compound, symmetry, theory, theoretical bandgap energy [eV], measured
Ta3Sn, Pm-3n, PBEsol, 0.0, "band gap = 0 eV (A15, a metal, no gap)"